Formula; Case; Method; Remark; E_diss at 0 K [eV]
gas-phase dissociation Cu(acac)(C2Me2)⁺ → Cu(acac) + MeC≡CMe⁺; C2Me2: 2-butyne, acac: acetylacetonato; ωB97M-V//ωB97X-D3(BJ); "not checked against measurements; the double hybrid and the other functionals disagree"; 3.54
gas-phase dissociation Mg(OH)(Me-amd)⁺ → Mg(Me-amd) + OH⁺; Me-amd: N,N'-dimethylacetamidinato; ωB97M-V//ωB97X-D3(BJ); not checked against measurements; 10.36
gas-phase dissociation La(NH2)(NMe2)2⁻ → La(NH2)(NMe2)⁻ + NMe2; -; ωB97M-V//ωB97X-D3(BJ); not checked against measurements; 3.09
gas-phase dissociation Sc(NMe2)3⁻ → Sc(NMe2)2 + NMe2⁻; -; ωB97M-V//ωB97X-D3(BJ); not checked against measurements; 3.47
gas-phase dissociation VCl3(NHtBu)⁻ → VCl2(NHtBu)⁻ (rearranged) + Cl; -; ωB97M-V//ωB97X-D3(BJ); not checked against measurements; 4.43
gas-phase dissociation Pt(CO)2(NCMe)⁺ (rearranged) → Pt(CO)(NCMe)⁺ + CO; NCMe: acetonitrile; ωB97M-V//ωB97X-D3(BJ); not checked against measurements; 1.02
the gas-phase dissociation NbPhCl4⁻ → NbPhCl3⁻ + Cl; -; ωB97M-V//ωB97X-D3(BJ); not checked against measurements; 3.68
the gas-phase dissociation Zr(OMe)3(OSiMe3)⁻ → Zr(OMe)3 + OSiMe3⁻; -; ωB97M-V//ωB97X-D3(BJ); "not checked against measurements; the ion is at best metastable"; 2.41
gas-phase dissociation Pd(OH)(Me-amd)⁻ → Pd(OH)⁻ + Me-amd; Me-amd: N,N'-dimethylacetamidinato; ωB97M-V//ωB97X-D3(BJ); not checked against measurements; 2.84
gas-phase dissociation LaCl3(thf)⁺ → LaCl3⁺ + THF; thf: tetrahydrofuran; ωB97M-V//ωB97X-D3(BJ); not checked against measurements; 2.02
gas-phase dissociation YCp2Br⁺ → YCpBr⁺ + Cp; -; ωB97M-V//ωB97X-D3(BJ); not checked against measurements; 1.99
gas-phase dissociation W(O)Et4⁺ (rearranged) → W(O)Et3⁺ + C2H5; -; ωB97M-V//ωB97X-D3(BJ); not checked against measurements; 1.17
gas-phase dissociation Sc(OH)(OEt)2⁻ → Sc(OEt)2⁻ + OH; -; ωB97M-V//ωB97X-D3(BJ); not checked against measurements; 4.90
gas-phase dissociation TeMe(NEt2)⁻ (in loosely held pieces) → TeMe + NEt2⁻; -; ωB97M-V//ωB97X-D3(BJ); not checked against measurements; 1.35
gas-phase dissociation Co(NH2)(cod)⁺ → Co(cod)⁺ + NH2; cod: 1,5-cyclooctadiene; ωB97M-V//ωB97X-D3(BJ); not checked against measurements; 2.54
gas-phase dissociation S(OH)(OtBu)⁻ (rearranged) → S(OH)⁻ + OtBu; -; ωB97M-V//ωB97X-D3(BJ); not checked against measurements; 2.48